DFT results

Formula  Space group  Method  Remark  Result
HgCd7Te8  #216  r2SCAN and r2SCAN+rVV10  signs depend on the cell's orientation  ionic contribution to the Pockels coefficient r41 1.24 pm/V
YBi(PO4)2  #119  r2SCAN meta-GGA  signs depend on the cell's orientation  ionic contribution to the Pockels coefficient r13 2.65 pm/V; ionic contribution to the Pockels coefficient r51 0.15 pm/V
Cu2InAlSe3S  #1  r2SCAN meta-GGA  signs depend on the cell's orientation  ionic contribution to the Pockels coefficient r52 -1.08 pm/V; ionic contribution to the Pockels coefficient r63 -1.05 pm/V; ionic contribution to the Pockels coefficient r41 -1.04 pm/V; ionic contribution to the Pockels coefficient r23 -0.15 pm/V; ionic contribution to the Pockels coefficient r42 -0.21 pm/V; ionic contribution to the Pockels coefficient r51 0.07 pm/V
CdAl4As4Se  #160  r2SCAN meta-GGA  signs depend on the cell's orientation  ionic contribution to the Pockels coefficient r33 0.57 pm/V; ionic contribution to the Pockels coefficient r22 -0.34 pm/V; ionic contribution to the Pockels coefficient r51 -0.11 pm/V; ionic contribution to the Pockels coefficient r13 -0.29 pm/V
Ca3GeS4  #25  r2SCAN meta-GGA  signs depend on the cell's orientation  ionic contribution to the Pockels coefficient r51 136 pm/V; ionic contribution to the Pockels coefficient r33 5.90 pm/V; ionic contribution to the Pockels coefficient r13 -0.41 pm/V; ionic contribution to the Pockels coefficient r42 3.12 pm/V; ionic contribution to the Pockels coefficient r23 0.03 pm/V
ZnSe  R3m  r2SCAN meta-GGA  signs depend on the cell's orientation  ionic contribution to the Pockels coefficient r33 -0.27 pm/V; ionic contribution to the Pockels coefficient r13 0.19 pm/V; ionic contribution to the Pockels coefficient r51 0.18 pm/V; ionic contribution to the Pockels coefficient r22 -0.05 pm/V
AgGaTeS  #9  r2SCAN and r2SCAN+rVV10  signs depend on the cell's orientation  ionic contribution to the Pockels coefficient r42 -0.84 pm/V; ionic contribution to the Pockels coefficient r51 1.05 pm/V; ionic contribution to the Pockels coefficient r23 -0.61 pm/V; ionic contribution to the Pockels coefficient r13 0.67 pm/V; ionic contribution to the Pockels coefficient r53 0.37 pm/V; ionic contribution to the Pockels coefficient r31 -0.23 pm/V
CaHfO3  P4mm  r2SCAN meta-GGA  signs depend on the cell's orientation  ionic contribution to the Pockels coefficient r51 -15.7 pm/V; ionic contribution to the Pockels coefficient r33 -4.47 pm/V; ionic contribution to the Pockels coefficient r13 -3.01 pm/V
Cd3BeTe4  #215  r2SCAN and r2SCAN+rVV10  signs depend on the cell's orientation  ionic contribution to the Pockels coefficient r41 -0.82 pm/V
Ag2CdSiSe4  #121  r2SCAN and r2SCAN+rVV10  signs depend on the cell's orientation  ionic contribution to the Pockels coefficient r63 1.17 pm/V; ionic contribution to the Pockels coefficient r41 0.82 pm/V
Ba5(BO3)3Br  #20  r2SCAN meta-GGA  signs depend on the cell's orientation  ionic contribution to the Pockels coefficient r52 0.22 pm/V; ionic contribution to the Pockels coefficient r41 0.25 pm/V; ionic contribution to the Pockels coefficient r63 0.32 pm/V
Sn3GeSe4  #6  r2SCAN and r2SCAN+rVV10  signs depend on the cell's orientation  ionic contribution to the Pockels coefficient r33 -3.80 pm/V; ionic contribution to the Pockels coefficient r11 2.45 pm/V; ionic contribution to the Pockels coefficient r62 0.53 pm/V; ionic contribution to the Pockels coefficient r31 -0.56 pm/V; ionic contribution to the Pockels coefficient r51 -0.58 pm/V; ionic contribution to the Pockels coefficient r23 -0.22 pm/V
In2Te2Se  #9  r2SCAN and r2SCAN+rVV10  signs depend on the cell's orientation  ionic contribution to the Pockels coefficient r33 -7.30 pm/V; ionic contribution to the Pockels coefficient r23 3.53 pm/V; ionic contribution to the Pockels coefficient r21 -0.83 pm/V; ionic contribution to the Pockels coefficient r62 -0.63 pm/V; ionic contribution to the Pockels coefficient r13 2.13 pm/V; ionic contribution to the Pockels coefficient r11 -0.37 pm/V
Ca2AlRhO5  Cmc21  r2SCAN meta-GGA  signs depend on the cell's orientation  ionic contribution to the Pockels coefficient r33 1.78 pm/V; ionic contribution to the Pockels coefficient r42 -0.11 pm/V; ionic contribution to the Pockels coefficient r13 0.24 pm/V; ionic contribution to the Pockels coefficient r51 -0.11 pm/V; ionic contribution to the Pockels coefficient r23 0.40 pm/V
Zn5Te4S  #44  r2SCAN and r2SCAN+rVV10  signs depend on the cell's orientation  ionic contribution to the Pockels coefficient r42 -0.16 pm/V; ionic contribution to the Pockels coefficient r23 0.05 pm/V; ionic contribution to the Pockels coefficient r13 0.29 pm/V; ionic contribution to the Pockels coefficient r51 0.23 pm/V; ionic contribution to the Pockels coefficient r33 0.16 pm/V
TiSnO4  #119  r2SCAN meta-GGA  signs depend on the cell's orientation  ionic contribution to the Pockels coefficient r51 45.0 pm/V; ionic contribution to the Pockels coefficient r13 3.34 pm/V